Calculated properties

Crystal; Space group; System; Theory; Remark; Result
alpha-Al2O3; R-3c, No. 167; Y–vacancy complex (Y_Al–V_O), charge +1, spin 1/2, about C1 symmetry, nucleus: O with 4 Al at 1.85 to 1.99 Å, 1.95 Å from the atom with the most spin; r2SCAN on HSE06 geometries; -; "eQV_zz/h at the ¹⁷O nucleus 2.65 MHz; spin density integrated over the atom's Voronoi cell 0.043 electrons"
C; Fd-3m; Te on C's site, charge +1, 1 unpaired electron, no free-carrier scattering; HSE06 (partly with r2SCAN force constants) + T-matrix and Boltzmann transport; "the same calculation in r2SCAN missed its lab check on dopants that give free carriers; leaves out scattering by the defect's spin or reorientation; from a small supercell, whose images affect the defect strongly"; "phononic thermal conductivity at room temperature with 1 × 10¹⁷ defects per cubic centimeter 2550 W m-1 K-1; lattice thermal conductivity κL (300 K, 1e18 defects/cm³) 2230 W m-1 K-1; phonon thermal conductivity at room temperature and a defect density of 1 × 10¹⁹ cm⁻³ 1260 W m-1 K-1; phonon thermal conductivity at room temperature and a defect density of 1 × 10²⁰ cm⁻³ 337 W m-1 K-1"
surface of amorphous InGaZnO4, initially bare, with 7.7 HCl per nm² added; -; recoil ejection of ZnCl from the surface, kick along the outward normal to the group ZnCl as a whole with ligands that it shared with its neighbours, which has 1 Zn-O, 2 Zn-Cl and 1 Cl-Zn bonds to the surface and whose Zn lies 0.91 Å below the highest atom, 1.16 nm² cell at 0 K, one trajectory after a recoil of 5.208 eV, the departing fragment being the kicked atoms with any ligands that hung on them, less any that have broken away; r2SCAN molecular dynamics; "may be off, as the trajectory didn't conserve energy well; a learned potential made the glass"; "sphere-integrated spin magnetization of the escaping fragment at 227.8 fs 0.00 μB; sphere-integrated spin magnetization of the escaping fragment at 284.8 fs 0.00 μB"
NH3 on Mo(321) with 6.3 preadsorbed I atoms per nm²; -; 1.11 nm² cell; RPBE//rev-vdW-DF2; the same calculation in rev-vdW-DF2 missed its lab check on clean surfaces; "adsorption energy (negative values indicate binding) -0.46 eV; ΔE_ads relative to the clean surface (positive = weaker adsorption) 0.30 eV"
gaseous Y(C12H24N3)3 (C12H24N3 has SMILES CC(C)N=C([N-]C(C)C)N1CCCCC1); -; from the crystal with space group P-1, 2 formula units per primitive cell, hypothetical packing copied from the Ce analogue; rev-vdW-DF2; -; "net dipole moment 0.18 D; mean r(Y–N) 2.378 angstrom"
cubic ZnS; -; H at an interstitial site (H_i), charge +1, C3v symmetry, local vibrational mode: the highest of 4 found about its light atoms, mainly a stretch of S-H; HSE06 at r2SCAN's lattice; -; harmonic vibrational frequency (64-site supercell, single k-point) 2744 cm⁻¹
bare TiN(100) facet; -; reaction Zr(NMe2)4 → Zr(NMe2)3* + NMe2* (dissociative adsorption), 1.16 nm² cell; r2SCAN+rVV10; "crowded by its periodic images; its electronic state is in doubt"; "zero-point energy correction to the activation energy from the adsorbed state -0.03 eV; ZPE(TS) − ZPE(separated reactants) 0.01 eV"
amorphous Ga-Zn oxide (Ga:Zn = 5:1); -; O atom (of those within 4 Å) whose 1s level changes most at an O vacancy (charge 0); HSE06 on r2SCAN geometries; "such values missed their lab check; a learned potential made the glass; some sites include a lasting rearrangement of the glass"; "¹⁷O C_Q magnitude (mean of 32 sites) 4.68 MHz; smallest absolute ¹⁷O quadrupole coupling constant C_Q among 32 sites 1.51 MHz; maximum absolute nuclear quadrupole coupling constant C_Q of oxygen-17 among 32 sites 6.13 MHz; 1σ spread in the magnitude of C_Q(¹⁷O) across 32 sites 1.34 MHz; magnitude of the ¹⁷O quadrupole coupling constant C_Q (e²qQ/h), mean of 3 sites bonded to 2 Ga 5.40 MHz; mean absolute nuclear quadrupole coupling constant C_Q of oxygen-17 across the 14 sites bonded to 2 gallium and 1 zinc neighbours 5.16 MHz"
amorphous Ga-Zn oxide (Ga:Zn = 1:1); -; "O atom (bonded to 2 Ga and 2 Zn; to 2 Ga and 1 Zn without the defect; 2.50 Å from the defect) at an O vacancy with one H 2.2 Å away (charge -1; as H on metal; the missing O was bonded to 1 Ga and 3 Zn; the metals nearest to the vacant site are Ga at 1.5 Å, Zn at 1.7 Å, Zn at 1.8 Å, Zn at 2.0 Å and Ga at 3.3 Å)"; DFT-r2SCAN; "not checked against measurements; a learned potential made the glass; metals trap two of the electrons; without the cell's charged background, about 0.2 eV higher per unit of positive charge; with the core hole its sign may differ"; "O 1s XPS binding energy shift (initial-state approximation) referenced to the mean of all O sites in the defect-free film -0.01 eV; initial-state ΔBE(O 1s) vs. the same atom without the defect 0.16 eV"
one Cd atom on free-standing monolayer h-BN with a four-atom hole (one N and its three neighbours) whose 6 rim atoms are replaced by O; -; where it lands, in a periodic sheet of 68 atoms; r2SCAN+rVV10; -; "HOMO level, with the atom-side vacuum level as zero -4.92 eV; lowest unoccupied level relative to vacuum on the atom side -1.05 eV"
4H-SiC(11-20):H surface; -; neutral O atom on C's site, 1.07 nm² cell; HSE06-D3(BJ)//r2SCAN+rVV10; "r2SCAN+rVV10 missed its lab check; its electronic state is in doubt; the dopant has lost some of that site's bonds"; segregation energy from the fifth atomic layer to the top atomic layer, with that site's H gone to the gas as ½ H2 (negative if favourable) -1.50 eV
acid ionization of [Ag(C5H7O2)(H2O)2] to [Ag(C5H7O2)(OH)]⁻ and H⁺ with loss of H2O in aqueous solution; -; ligand, in any protonation state: acetylacetonate; ωB97M-V/SMD//B3LYP-D4 with 12 explicit outer waters; "this method missed its lab check; the method's mean absolute error on like measurements is 1.6 log units"; "acid ionization constant (pK_a) at 25 °C 10.6; standard Gibbs free energy of reaction at 25 °C 60.4 kJ mol⁻¹"
gas-phase dissociation Mg(OH)(dmap) → Mg(OH) + dmap; -; dmap: 1-dimethylamino-2-propoxo; PBE0-D3(BJ)//ωB97X-D3(BJ); not checked against measurements; bond dissociation energy at 0 K 4.56 eV
P42/nmc tetragonal Hf0.5Zr0.5O2, Ho on 18.8% of cation sites, compensating O vacancies on 4.69% of O sites; -; stress-free, one quasi-random Hf13Zr13Ho6O61 cell; r2SCAN+rVV10; "not checked against measurements; the tetragonal cell is distorted, and is tetragonal only on average; nearer to cubic than to tetragonal"; "pseudocubic lattice parameter, shortest axis 5.125 angstrom; intermediate pseudocubic lattice parameter 5.135 angstrom; longest edge of the pseudocubic cell 5.136 angstrom"
ZrO2 (orthorhombic, Pca21, polar) with 3.12% of the anions replaced by N and 3.12% by Cl; -; stress-free, Zr32O60N2Cl2 cell, lowest unconstrained path found for polarization reversal in 32 formula units; DFT-r2SCAN; not checked against measurements; switching barrier Eb 48.2 meV per formula unit
gaseous CuClBr; -; name: bromochlorocopper; binary-encounter-Bethe (BEB) theory on G0W0 levels//ωB97X-D3(BJ); not checked against measurements; "total electron ionization cross section at 12 eV 0.190 Å²; total electron ionization cross section at 15 eV 1.60 Å²; total electron ionization cross section at 20 eV 3.89 Å²; total electron ionization cross section at 30 eV 6.88 Å²; total electron ionization cross section at 50 eV 9.44 Å²; total electron ionization cross section at 70 eV 10.1 Å²"